Calculated properties

We ran LAK on r²SCAN geometries on an O atom (bonded to 3 In and 1 Ga; 3.28 Å from the defect) at an O vacancy (charge +2; the missing O was bonded to 2 In, 1 Ga and 1 Zn; nearest metals In at 2.3 Å, In at 2.3 Å, Zn at 2.5 Å, Ga at 2.9 Å and Ga at 3.2 Å) in amorphous form of InGaZnO4 (remark: such values missed their lab check; a learned potential made the glass) and found that its quadrupole coupling C_Q of ¹⁷O is 1.68 MHz.